Computed values

Sn3Pt2RuLa3 (P-62m) by r2SCAN => volume 23.6 Å³/atom
InHg2CsCl8 (P-1) by r2SCAN+rVV10 => volume 29.0 Å³/atom
PuLi3N3 (I4/mmm) by r2SCAN => volume 11.5 Å³/atom
GaPtPd2 (P4/mbm) by r2SCAN => volume 14.8 Å³/atom
Ni2AuZn8 (C2/m) by r2SCAN => volume 13.4 Å³/atom
PdNi2Ti2 (P4/mbm) by r2SCAN => volume 13.5 Å³/atom
AuTa4C2P (P-6m2) by r2SCAN => volume 14.1 Å³/atom
Cu5Sn (F-43m) by r2SCAN => volume 13.4 Å³/atom
Sn3CoSc (Cmmm) by r2SCAN => volume 22.1 Å³/atom
NiSi3P2 (P1) by r2SCAN => volume 15.7 Å³/atom
VZrTe4 (C2/m) by r2SCAN+rVV10 => volume 28.5 Å³/atom
GdOs3O9 (P21/m) by r2SCAN => volume 11.9 Å³/atom